Task: estimate the PET-MAD-S 1.6+D3(BJ) (machine-learned potential) result for skippenite (Bi2Se2Te) (R-3m) (at 3 GPa).
Answer: orientation-averaged phonon thermal conductivity at room temperature 3.028 W/m-K, basal-plane (⊥ c) lattice thermal conductivity at room temperature 3.351 W/m-K, κph ∥ c at room temperature 2.383 W/m-K and direction-averaged lattice contribution to the thermal conductivity at room temperature with every element isotopically pure 3.061 W/m-K
In the lab, Bi2Se2Te (R-3m) shows a thermal conductivity of 1.45 W/(m K) (n-type, conductivity 8.3e4 S/m), a thermal conductivity of 1.45 W/(m K) (total, n-type) and a thermal conductivity of 1.45 W/(m K) (n-type).